Calculated properties

Crystal & Symmetry & Method & Cohesive energy correction ΔE$_{coh}$ from AFQMC [eV/atom] \\
\hline
BaBi$_2$O$_6$ & P$\bar{3}$1m & AFQMC on cohesion (against r2SCAN) & -0.05 \\
SrCu2Se2 & P-3m1 & AFQMC on cohesion (against r2SCAN) & -0.12 \\
Sr2GeO4 & P-3m1 & AFQMC on cohesion (against r2SCAN) & -0.03 \\
stannite-type CuZn$_2$InSe$_4$ & - & AFQMC on cohesion (against r2SCAN) & 0.04 \\
Al$_2$CS & P$\bar{3}$m1 & AFQMC on cohesion (against r2SCAN) & 0.04 \\
Mg3ZnS4 & P-43m & AFQMC on cohesion (against r2SCAN) & 0.01 \\
CaAl$_2$Se$_2$S$_2$ & Cccm & AFQMC on cohesion (against r2SCAN) & 0.03 \\
CsSbO$_2$ & C2/c & AFQMC on cohesion (against r2SCAN) & 0.04 \\
BaAuO$_2$ & C2/m & AFQMC on cohesion (against r2SCAN) & -0.09 \\
K$_2$BeS$_2$ & Ibam & AFQMC on cohesion (against r2SCAN+rVV10) & -0.11 \\
ScAlCO & R$\bar{3}$m & AFQMC on cohesion (against r2SCAN) & -0.07 \\
LiBeBO$_3$ & P$\bar{1}$ & AFQMC on cohesion (against r2SCAN) & -0.06 \\
Li$_2$CaGeO$_4$ & I$\bar{4}$2m & AFQMC on cohesion (against r2SCAN) & 0.00 \\
Ruddlesden-Popper Sr2TiO4 & I4/mmm & AFQMC on cohesion (against r2SCAN+rVV10) & -0.31 \\
MgBeSi$_2$As$_4$ & I$\bar{4}$ & AFQMC on cohesion (against r2SCAN) & 0.01 \\
AlSiTe & R$\bar{3}$m & AFQMC on cohesion (against r2SCAN) & 0.09 \\
HgCdSeS & R3m & AFQMC on cohesion (against r2SCAN) & 0.07 \\
NaCaP & F$\bar{4}$3m & AFQMC on cohesion (against r2SCAN) & -0.09 \\
CdI2-type SiS$_2$ & - & AFQMC on cohesion (against r2SCAN+rVV10) & -0.04 \\
Ti$_3$SnO$_8$ & Cmmm & AFQMC on cohesion (against r2SCAN) & -0.11 \\
PbSnO$_4$ & I$\bar{4}$ & AFQMC on cohesion (against r2SCAN) & 0.15 \\
KBa$_2$IO$_6$ & Fm$\bar{3}$m & AFQMC on cohesion (against r2SCAN) & -0.01 \\
Sr$_2$ZnTeO$_6$ & C2/m & AFQMC on cohesion (against r2SCAN) & -0.06 \\
BaCd$_2$Cl$_6$ & P$\bar{3}$1m & AFQMC on cohesion (against r2SCAN) & 0.02 \\
CsLi$_2$Sb & Pmmn & AFQMC on cohesion (against r2SCAN+rVV10) & 0.01 \\
MgGaAlSe$_4$ & I$\bar{4}$ & AFQMC on cohesion (against r2SCAN+rVV10) & -0.09 \\
HgZnO$_2$ & R$\bar{3}$m & AFQMC on cohesion (against r2SCAN) & -0.04 \\
BaAgSeF & P4/nmm & AFQMC on cohesion (against r2SCAN) & -0.05 \\
SrAgTeF & P4/nmm & AFQMC on cohesion (against r2SCAN+rVV10) & -0.25 \\
CuGeON & Pmc2$_1$ & AFQMC on cohesion (against r2SCAN) & -0.02 \\
K$_2$CdZnF$_6$ & Fm$\bar{3}$m & AFQMC on cohesion (against r2SCAN) & -0.01 \\
Mg$_2$TeSe & R3m & AFQMC on cohesion (against r2SCAN) & 0.01 \\